Compound; Symmetry; Case; Theory; Remark; Result
clean Si(100)-p(2×2) with buckled dimers; -; "band of the rock of CH3 bonded to Si (mixed with the antisymmetric Si-C stretch of CH3 bonded to Si; the 3rd highest in wavenumber of 3 such; 2 modes per cell) at the reacting site after the step SiMe3(NMe2) → SiMe3* + NMe2*, lateral cell size 1.2 nm²"; r²SCAN+rVV10; the product may have lower forms; "intensity-weighted band center in the harmonic approximation 696 1/cm; ν̃_harm with H replaced by ²H 541 1/cm"
amorphous SiO2 with a surface OH density of 4.1 nm⁻²; -; band of the antisymmetric deformation of SiH3 bonded to O (2 modes per cell) at the reacting site after the step O-H* + SiH3(NiPr2) → O-SiH3* + HNiPr2, lateral cell size 1.5 nm²; PBEsol; "such values missed their lab check in r2SCAN+rVV10; one small patch, and a learned potential made the glass; the product may have lower forms"; intensity-weighted band center in the harmonic approximation 899 1/cm
H-covered 4H-SiC(000-1) with bilayer steps; -; "gain peak (mostly the Si-H stretch of SiH3 bonded to Si) in the infrared difference spectrum (after less before, reacting groups only, field normal to the surface, 20 cm-1 line width) of the step SiH2(g) + H* → SiH3* (at a surface Si atom at a step's edge; with very narrow terraces), 2.6 nm² cell"; r²SCAN+rVV10; the product may have lower forms; harmonic normal-mode frequency 2178 1/cm
sapphire (Al2O3); -; interstitial hydrogen atom complexed with an interstitial hydrogen atom, charge +2, C1 symmetry, local vibrational mode: the 5th highest of 6, shared by the defect's H and H; r2SCAN; -; mode frequency (harmonic) 1072 1/cm
β-Si3N4(0001) with 6.0 NH2 and 6.0 NH per nm²; -; "band of the antisymmetric N-H stretch of weakly hydrogen-bonded NH2 bonded to Si (4 modes per cell) at the reacting site before the step N-MoF5* + NH3 → N-MoF4(NH2)* + HF (earlier: MoF6 binds at N-H and loses F as HF; one surface proton had also moved), 1.5 nm² cell"; r²SCAN+rVV10; such values missed their lab check in r2SCAN+rVV10; "intensity-weighted band center in the harmonic approximation 3611 1/cm; ν̃_harm with H replaced by ²H 2661 1/cm"
GaAs(100)-(2×2), ending in As-S pairs; -; "band of the As-S stretch of S bonded to As and two Ga (mixed with the symmetric Ga-S stretch of S bonded to As and two Ga; one mode per cell), lateral cell size 1.3 nm²"; PBEsol; -; harmonic normal-mode frequency 304 1/cm
H-covered Ge(001)-2×1; -; "band of the antisymmetric stretch of H bonded to two Ge (one mode per cell) at the reacting site after the step H* + H* → H2(g) (with both atoms from the first of two neighbouring top atoms that aren't dimerised (GeH-H and GeH-H); each site atom also has an outer H), 2.6 nm² cell"; PBEsol; the product may have lower forms; harmonic normal-mode frequency 1547 1/cm
2H-WS2; -; interstitial hydrogen atom, 2H polytype, at the measured lattice, charge -1, Cs symmetry, local vibrational mode: the 2nd highest of 4, a bend or wag of H across its bond to S; RPBE; -; mode frequency (harmonic) 757 1/cm
clean AlN(10-10); -; band of the N-H stretch of NH bonded to Al and N (one mode per cell) at the reacting site after the step N2H4(g) → N2H3* + H* (at two bonded surface atoms (bare Al and bare N)), 1.2 nm² cell; rev-vdW-DF2; the product may have lower forms; harmonic normal-mode frequency 3387 1/cm
gaseous GeOI⁻; -; singlet, anion of: iodooxogermanium; ωB97X-D3(BJ); -; "mode 1 harmonic frequency (3 modes sorted low to high) 116 1/cm; mode 2 harmonic frequency (3 modes sorted low to high) 190 1/cm; mode 3 harmonic frequency (3 modes sorted low to high) 954 1/cm"
zinc-blende ZnSe; F-43m; interstitial hydrogen atom complexed with a selenium vacancy, charge +1, C2v symmetry, local vibrational mode: the highest of 3, an asymmetric Zn-H-Zn stretch; HSE06 at r²SCAN's lattice; rough, as the stretch pulls hard on its neighbours; harmonic frequency calculated in the 64-atom host supercell with one k-point 1165 1/cm
Si0.5Ge0.5(100), with OH on each dimer's Si and H on its Ge, on alternate sides of the row; -; "band of the Si-O stretch of OH bonded to Si (mixed with the motion of the slab's own bonds; bend of OH bonded to Si; the higher in wavenumber of 2 such; one mode per cell), lateral cell size 1.2 nm²"; rev-vdW-DF2; one random arrangement of the alloy; harmonic normal-mode frequency 854 1/cm
gaseous GaHBr; -; name: bromohydridogallium; ωB97X-D3(BJ); -; "mode 1 harmonic frequency (3 modes sorted low to high) 301 1/cm; mode 2 harmonic frequency (3 modes sorted low to high) 527 1/cm; mode 3 harmonic frequency (3 modes sorted low to high) 1809 1/cm"
gaseous HfH3⁻; -; singlet, anion of: hafnium trihydride; ωB97X-D3(BJ); a ground state's spin is unsure; "mode 1 harmonic frequency (6 modes sorted low to high) 149 1/cm; mode 2 harmonic frequency (6 modes sorted low to high) 182 1/cm; mode 3 harmonic frequency (6 modes sorted low to high) 238 1/cm; mode 4 harmonic frequency (6 modes sorted low to high) 1352 1/cm; mode 5 harmonic frequency (6 modes sorted low to high) 1355 1/cm; mode 6 harmonic frequency (6 modes sorted low to high) 1546 1/cm"
monoclinic ZrO2; -; interstitial carbon atom, charge +2, C1 symmetry, local vibrational mode: the highest of 3; RPBE at r²SCAN's lattice; its lab check passed, but had no case like this; mode frequency (harmonic) 1249 1/cm
wurtzite GaN; P63mc; Fe on Ga's site next to interstitial H, charge +1, C3v symmetry, local vibrational mode: the 3rd highest of 3, mostly of atoms other than the defect's H, in a phonon gap; PBEsol at r²SCAN's lattice; its lab check passed, but had no case like this; mode frequency (harmonic) 463 1/cm